Simulation summary

FePSe [P21212] by hybrid DFT (HSE06) => calculated minimum direct band gap 1.78 eV